| Crystal | System | Method | E_vac − E_CBM [eV] |
|---|---|---|---|
| BiI3 | sheet | LAK | 3.9 |